r2SCAN run on amorphous oxide with a metal composition of In:Ga:Zn = 4:2:3, O atom (bonded to 2 In and 2 Ga; 2.86 Å from the defect) at an O vacancy holding two H (charge 0; as two H on metals; the missing O was bonded to 3 In and 1 Zn; nearest metals Zn at 2.1 Å, In at 2.2 Å, In at 2.3 Å, In at 2.5 Å and Zn at 3.1 Å) (remark: not checked against measurements; a learned potential made the glass; with the core hole its sign may differ) finished: initial-state O 1s binding-energy shift (relative to its element's mean in the defect-free film) = 0.51 eV, initial-state O 1s binding-energy shift (relative to the same atom without the defect) = 0.31 eV
r2SCAN run on underdense amorphous InGaZnO4 of density 5.24 g/cm³, O atom (neighbours Zn at 1.84 Å (which has 3 O), Ga at 1.85 Å (4 O), Zn at 1.89 Å (3 O); 2.8 Å from the defect) at an O vacancy (charge +2; the missing O was bonded to 1 In and 3 Zn; nearest metals In at 2.2 Å, Zn at 2.3 Å, Zn at 2.4 Å, Zn at 2.5 Å and Ga at 3.6 Å) (remark: not checked against measurements; a learned potential made the glass; includes a lasting rearrangement of the glass; without the cell's charged background, about 0.2 eV higher per unit of positive charge; with the core hole its sign may differ) finished: initial-state O 1s binding-energy shift (relative to its element's mean in the defect-free film) = 0.19 eV, initial-state O 1s binding-energy shift (relative to the same atom without the defect) = 0.69 eV
r2SCAN run on amorphous oxide with a metal composition of In:Ga:Zn = 2:1:1, O atom (bonded to 3 In; 3.15 Å from the defect) at an O vacancy (charge 0; the missing O was bonded to 3 In and 1 Zn; nearest metals Zn at 1.7 Å, In at 1.8 Å, In at 2.2 Å, In at 2.6 Å and Zn at 3.5 Å) (remark: not checked against measurements; a learned potential made the glass; with the core hole its sign may differ) finished: initial-state O 1s binding-energy shift (relative to its element's mean in the defect-free film) = -0.38 eV, initial-state O 1s binding-energy shift (relative to the same atom without the defect) = 0.04 eV
r2SCAN run on amorphous In-Ga-Zn oxide (In:Ga:Zn = 1:2:1), O atom (bonded to 1 In, 2 Ga and 1 Zn; 3.87 Å from the defect) at an O vacancy (charge +2; the missing O was bonded to 1 In, 1 Ga and 1 Zn; nearest metals Zn at 2.1 Å, Ga at 2.7 Å, In at 2.9 Å, Zn at 3.4 Å and Ga at 3.5 Å) (remark: not checked against measurements; a learned potential made the glass; includes a lasting rearrangement of the glass; without the cell's charged background, about 0.2 eV higher per unit of positive charge; with the core hole its sign may differ) finished: initial-state O 1s binding-energy shift (relative to its element's mean in the defect-free film) = -0.14 eV, initial-state O 1s binding-energy shift (relative to the same atom without the defect) = -0.04 eV
r2SCAN run on amorphous oxide with a metal composition of In:Ga:Zn = 1:1:2, O atom (bonded to 1 In, 1 Ga and 2 Zn; 3.89 Å from the defect) at an O vacancy (charge +2; the missing O was bonded to 1 In, 1 Ga and 2 Zn; nearest metals Zn at 2.4 Å, In at 2.5 Å, Zn at 2.7 Å, Zn at 2.9 Å and Ga at 3.0 Å) (remark: not checked against measurements; a learned potential made the glass; includes a lasting rearrangement of the glass; without the cell's charged background, about 0.2 eV higher per unit of positive charge; with the core hole its sign may differ) finished: initial-state O 1s binding-energy shift (relative to its element's mean in the defect-free film) = -0.52 eV, initial-state O 1s binding-energy shift (relative to the same atom without the defect) = 0.00 eV
r2SCAN run on amorphous In-Ga-Zn oxide (In:Ga:Zn = 3:1:2), O atom (bonded to 2 In and 1 Ga; 3.05 Å from the defect) at interstitial H (charge -1; as a hydroxyl; nearest metals Ga at 2.4 Å, In at 2.6 Å, In at 2.7 Å, Zn at 3.3 Å and In at 3.6 Å) (remark: not checked against measurements; a learned potential made the glass; it may ionize in a larger cell; metals trap two of the electrons, and in HSE06 such forms are almost never as stable as charge +1; without the cell's charged background, about 0.2 eV higher per unit of positive charge; with the core hole its sign may differ) finished: initial-state O 1s binding-energy shift (relative to its element's mean in the defect-free film) = 0.07 eV, initial-state O 1s binding-energy shift (relative to the same atom without the defect) = 0.14 eV
r2SCAN run on amorphous Ga2O3, O atom (bonded to 3 Ga; 3.43 Å from the defect) at an O vacancy (charge +2; the missing O was bonded to 3 Ga; nearest metals Ga at 2.6 Å, Ga at 2.8 Å, Ga at 2.8 Å, Ga at 3.0 Å and Ga at 3.2 Å) (remark: not checked against measurements; a learned potential made the glass; without the cell's charged background, about 0.2 eV higher per unit of positive charge; with the core hole its sign may differ) finished: initial-state O 1s binding-energy shift (relative to its element's mean in the defect-free film) = 0.82 eV, initial-state O 1s binding-energy shift (relative to the same atom without the defect) = 0.08 eV
r2SCAN run on amorphous oxide with a metal composition of In:Ga:Zn = 3:1:1, O atom (bonded to 2 In and 1 Ga; 3.63 Å from the defect) at an O vacancy (charge +2; the missing O was bonded to 2 In and 1 Ga; nearest metals Ga at 1.9 Å, In at 2.2 Å, In at 2.2 Å, In at 3.4 Å and In at 3.8 Å) (remark: not checked against measurements; a learned potential made the glass; includes a lasting rearrangement of the glass; without the cell's charged background, about 0.2 eV higher per unit of positive charge; with the core hole its sign may differ) finished: initial-state O 1s binding-energy shift (relative to its element's mean in the defect-free film) = 0.10 eV, initial-state O 1s binding-energy shift (relative to the same atom without the defect) = 0.15 eV
r2SCAN run on a-InZnO (In:Zn = 1:3), O atom (bonded to 1 In and 3 Zn; 3.35 Å from the defect) at an O vacancy (charge 0; the missing O was bonded to 1 In and 3 Zn; nearest metals Zn at 1.6 Å, Zn at 1.8 Å, In at 1.9 Å, Zn at 3.1 Å and Zn at 3.2 Å) (remark: not checked against measurements; a learned potential made the glass; it may ionize in a larger cell; with the core hole its sign may differ) finished: initial-state O 1s binding-energy shift (relative to its element's mean in the defect-free film) = 0.24 eV, initial-state O 1s binding-energy shift (relative to the same atom without the defect) = -0.05 eV
r2SCAN run on a-GaZnO (Ga:Zn = 2:1), O atom (bonded to 1 Ga and 2 Zn; to 2 Ga and 2 Zn without the defect; 3.99 Å from the defect) at interstitial H (charge -1; as a hydroxyl; nearest metals Ga at 2.5 Å, Ga at 2.5 Å, Zn at 2.9 Å, Ga at 3.0 Å and Ga at 3.2 Å) (remark: not checked against measurements; a learned potential made the glass; metals trap two of the electrons, and in HSE06 such forms are almost never as stable as charge +1; includes a lasting rearrangement of the glass; without the cell's charged background, about 0.2 eV higher per unit of positive charge; with the core hole its sign may differ) finished: initial-state O 1s binding-energy shift (relative to its element's mean in the defect-free film) = -0.47 eV, initial-state O 1s binding-energy shift (relative to the same atom without the defect) = -1.17 eV
r2SCAN run on amorphous oxide with a metal composition of In:Ga:Zn = 1:3:6, O atom (bonded to 1 Ga and 2 Zn; 2.51 Å from the defect) at an O vacancy (charge +2; the missing O was bonded to 1 In and 3 Zn; nearest metals Zn at 2.2 Å, In at 2.4 Å, Zn at 2.8 Å, Ga at 3.0 Å and Zn at 3.0 Å) (remark: not checked against measurements; a learned potential made the glass; without the cell's charged background, about 0.2 eV higher per unit of positive charge; with the core hole its sign may differ) finished: initial-state O 1s binding-energy shift (relative to its element's mean in the defect-free film) = -0.04 eV, initial-state O 1s binding-energy shift (relative to the same atom without the defect) = 0.14 eV
r2SCAN run on amorphous oxide with a metal composition of In:Ga:Zn = 5:1:6, O atom (bonded to 1 In and 3 Zn; 3.82 Å from the defect) at an O vacancy holding one H (charge +1; as H on metal; the missing O was bonded to 4 In; nearest metals In at 1.9 Å, In at 2.3 Å, In at 2.3 Å, In at 2.4 Å and In at 3.8 Å) (remark: not checked against measurements; a learned potential made the glass; without the cell's charged background, about 0.2 eV higher per unit of positive charge; with the core hole its sign may differ) finished: initial-state O 1s binding-energy shift (relative to its element's mean in the defect-free film) = 0.39 eV, initial-state O 1s binding-energy shift (relative to the same atom without the defect) = 0.12 eV
r2SCAN run on a-GaZnO (Ga:Zn = 5:1), O atom (neighbours Ga at 1.85 Å (which has 5 O), Ga at 1.89 Å (5 O), Ga at 1.89 Å (5 O); 3.82 Å from the defect) at an O vacancy holding one H (charge -1; as H on metal; the missing O was bonded to 2 Ga and 1 Zn; nearest metals Ga at 1.2 Å, Ga at 1.8 Å, Zn at 2.5 Å, Ga at 3.3 Å and Ga at 3.3 Å) (remark: not checked against measurements; a learned potential made the glass; metals trap two of the electrons, and in HSE06 such forms are almost never as stable as charge +1; without the cell's charged background, about 0.2 eV higher per unit of positive charge; with the core hole its sign may differ) finished: initial-state O 1s binding-energy shift (relative to its element's mean in the defect-free film) = -0.28 eV, initial-state O 1s binding-energy shift (relative to the same atom without the defect) = -0.60 eV
r2SCAN run on amorphous oxide with a metal composition of In:Ga:Zn = 5:1:3, O atom (bonded to 1 In, 1 Ga and 2 Zn; 2.67 Å from the defect) at interstitial H (charge -1; as a hydroxyl; nearest metals Ga at 2.4 Å, In at 2.4 Å, In at 2.7 Å, Ga at 2.9 Å and In at 2.9 Å) (remark: not checked against measurements; a learned potential made the glass; the structure isn't a minimum in HSE06; metals trap two of the electrons, and in HSE06 such forms are almost never as stable as charge +1; includes a lasting rearrangement of the glass; without the cell's charged background, about 0.2 eV higher per unit of positive charge; with the core hole its sign may differ) finished: initial-state O 1s binding-energy shift (relative to its element's mean in the defect-free film) = 0.81 eV, initial-state O 1s binding-energy shift (relative to the same atom without the defect) = -0.11 eV